InGaZnO4 in a low-density amorphous state at 5.24 g/cm³, O atom (bonded to 2 Ga and 1 Zn; 2.80 Å from the defect) at an O vacancy holding one H (charge +1; as H on metal; the missing O was bonded to 2 In and 1 Ga; nearest metals Ga at 1.8 Å, In at 2.3 Å, In at 2.4 Å, Ga at 3.3 Å and In at 3.4 Å)
functional: LAK on r2SCAN geometries
remark: such values missed their lab check; a learned potential made the glass
oxygen-17 quadrupolar coupling C_Q: 4.98 MHz

hydroxyl-covered monoclinic HfO2(-111) with OH densities of 2.3 nm⁻² (terminal) and 2.3 nm⁻² (bridging), C atom (bonded to 2 O and C) of intact adsorbed tBuCOOH, surface concentration Γ = 0.76 nm⁻²
functional: HSE06 ΔSCF on r2SCAN+rVV10 geometries
remark: its lab check passed, but had no case like this; at best metastable, as a reacted form is lower; less sure, as electrons probably drifted into a level that the hole pulls down
C 1s binding energy (referenced to the vacuum level of the adsorbate-free surface, calibrated to one measured line): 294.22 eV

reactant-side complex on the gas-phase potential energy surface for Mo(CO)5 + SiF(OH)(OSiH3)2 → MoH(OSiF(OSiH3)2)(CO)5, singlet; second reactant: a molecular model of a silanol beside a fluoride; surface modeled: silica
functional: PW6B95-D3(BJ)//ωB97X-D3(BJ)
remark: not checked against measurements
ΔH_298 with respect to the isolated reactants: -90.5 kJ mol⁻¹

adsorbed HBr on Si-terminated NbSi2(10-12)
functional: r2SCAN+rVV10//rev-vdW-DF2
remark: the same calculation in rev-vdW-DF2 missed its lab check on binding energies
harmonic-oscillator adsorption free energy at 10 Pa, 200 °C: 0.74 eV
harmonic-oscillator adsorption free energy at 10 Pa, 300 °C: 0.94 eV
harmonic-oscillator adsorption free energy at 10 Pa, 400 °C: 1.14 eV

O vacancy in a stack of amorphous Al2O3 sandwiched between TaN(001) electrodes, 7.1 angstrom from the electrode's outer atomic plane at interface no. 1, inside non-crystalline Al2O3, bonding partners 3 Al, 8.0×10¹³ per square centimetre
functional: LAK
remark: one site in one model; not checked against measurements
defect formation energy at the electrode Fermi level, referenced to O2 molecules: 6.72 eV
ΔE for O transfer from this site to the nearest interface (negative = exothermic): 1.32 eV

gas-phase dissociative ionization e⁻ + RhMe(CO)3 → Rh(CO)3⁺ + CH3 + 2 e⁻
functional: B2GP-PLYP-D3(BJ)//ωB97X-D3(BJ)
remark: not checked against measurements
thermodynamic threshold (T = 0 K): 10.02 eV

the gas-phase dissociative ionization e⁻ + RuF3(OH) → RuF3⁺ + OH + 2 e⁻
functional: B2GP-PLYP-D3(BJ)//ωB97X-D3(BJ)
remark: not checked against measurements; a ground state's spin is unsure
thermodynamic threshold (T = 0 K): 13.34 eV

wurtzite GaN alloyed with Y at 33.3% of the cation sites, (0001) film, in-plane biaxial strain -2%, a single quasi-random Ga32Y16N48 configuration, best (lowest) unconstrained path found for reversing P in 48 f.u.
functional: DFT (LDA)
remark: not checked against measurements
polarization switching barrier: 57.0 meV per formula unit

amorphous indium gallium zinc oxide with an atomic ratio of In:Ga:Zn = 4:2:3, Zn atom (neighbours O at 1.91, 1.92, 2.02 and 2.02 Å; nearest metal In at 2.88 Å), quenched, defect-free, sample ID 1
functional: LAK ΔSCF on r2SCAN geometries
remark: not checked against measurements; a learned potential made the glass
Zn 2p binding energy relative to the average for zinc in the defect-free film: 0.16 eV

clean (100) surface of TiN, reaction [C5HF6O2]* + Ru(tmm)(CO)3 → [C5HF6O2]Ru(tmm)(CO)2* + CO (Ru(tmm)(CO)3 = tricarbonyl(trimethylenemethane)ruthenium) at a full inhibitor layer of hexafluoroacetylacetone (enol) (bound by Hhfac → C5HO2F6* + ½ H2; 2.8 per nm²), less one molecule per cell,, at a gas pressure of 10 Pa, in a 1.78 nm² simulation cell
functional: transition-state theory on rev-vdW-DF2//r2SCAN+rVV10
remark: not checked against measurements; a structure isn't fully relaxed; from a constrained structure, not a true saddle; its electronic state is in doubt; with estimated vibrations
log10 of the rate constant from the adsorbed state in s⁻¹ at 250 °C: -20.7

intermetallic CoAl (Pm-3m, cubic), S_i defect, most stable position, S coordination: 4 Co + 2 Al
functional: DFT-r2SCAN
remark: run without spin, though r2SCAN would give the crystal moments
QTAIM atomic charge q(S): -1.55 e
Bader atomic volume of sulfur: 14.8 Å^3

intermetallic MgAu2Ga (P63/mmc, hexagonal), structure optimized with r2SCAN
functional: LAK + Boltzmann transport with a constant mean free path
remark: the same calculation in r2SCAN missed its lab check; so anisotropic that a polycrystal's value can lie far from the mean
low-field Hall coefficient R0 for H ∥ a at T = 295 K: 4.33 ×10⁻¹⁰ m³/C
295 K low-field ordinary Hall coefficient (B along c, electrons negative, holes positive): 1.11 ×10⁻¹⁰ m³/C
ordinary Hall coefficient R0 in the weak-field limit at 295 K, averaged over directions (negative for electron-like carriers): 3.26 ×10⁻¹⁰ m³/C

amorphous SiO2 with 4.1 OH per nm², etch step (*O)SiF3 + CF4(g) → *OCF3 + SiF4(g) (CF4 breaking the last Si-O back bond; once the site has reacted with 2 HF), at the Si that starts bonded to F at 1.56, F at 1.57, F at 1.57 and O at 1.60 Å, whose 1.60 Å bond breaks, 1.45 nm² cell
functional: r2SCAN+rVV10
remark: one patch of a glass that a learned potential made; one site of one small amorphous model; the surface is metastable, as it has a lower form
newly formed O–C bond distance in the product state: 1.34 Å

clean W(110) surface, reaction BuSH → SBu* + H* (by S-H scission; BuSH = butanethiol), slab cell with a surface area of 1.13 nm²
functional: r2SCAN+rVV10
remark: not checked against measurements
final-state energy with products adsorbed, relative to reactants at infinite separation: -3.86 eV

conversion of surface-bound SiI3OC(CH3)(CHC(CH3)(O)) to surface-bound SiI2OC(CH3)(CHC(CH3)(O)) plus one I adatom on the silicon-terminated (011) face of MnP-type RhSi (b the shortest axis, c the longest)
functional: rev-vdW-DF2
remark: this method missed its lab check; a lower, chelated state may have been missed
forward activation barrier from the adsorbed reactant: 0.34 eV

NiCl2 (10-14), reaction Ni(PEt3)* + PEt3(g) → Ni(PEt3)2* at a top Ni atom (originally bonded to 5 Cl), A = 1.44 nm² per surface cell
functional: RPBE//r2SCAN+rVV10
remark: not checked against measurements; another spin state is close in energy
energy change on ligand uptake: 0.13 eV